First-principles data

* zincblende GaAs (F-43m), Ga(As)–H(i), charge -1, Cs symmetry, local vibrational mode: the 2nd highest of 3: RPBE at r2SCAN's lattice (remark: the cell may be too small) vibrational wavenumber in the harmonic approximation using a cell with 64 sites and a single k point 1038 1/cm